{"compound": "pristine monoclinic HfO₂(1̄11)", "system": "surface Hf atom (bonded to 6 O, and to O of the adsorbate; 1.3 Å below the adsorbate-free surface's top heavy atom) beside intact adsorbed MeOH, surface coverage 0.76 nm⁻²", "method": "HSE06 ΔSCF on r²SCAN+rVV10 geometries", "remark": "its lab check passed, but had no case like this; less sure for a transition metal in a compound", "core-level Hf 4f7/2 binding-energy shift (relative to the substrate's own line) [eV]": 0.10}